First-principles data

a calculation of effective masses (r²SCAN on HSE06+D3's structure, without spin-orbit coupling) run on PbAs2O6 (P-31m) finished: hole effective mass in the lightest direction = 0.38 m₀, maximum eigenvalue of the hole effective-mass tensor = 0.95 m₀, splitting between the top two valence bands at the VBM = 1.67 eV, minimum CB to CB+1 separation ΔE_min around the CBM = 2.04 eV, minimum splitting between the top two valence bands near the VBM = 1.47 eV
a calculation of effective masses (r²SCAN on HSE06+D3's structure, without spin-orbit coupling) run on Li2PbO3 (C2/c) finished: hole effective mass in the lightest direction = 0.75 m₀, maximum eigenvalue of the hole effective-mass tensor = 4.01 m₀, splitting between the top two valence bands at the VBM = 0.20 eV, minimum CB to CB+1 separation ΔE_min around the CBM = 3.73 eV, minimum splitting between the top two valence bands near the VBM = 0.02 eV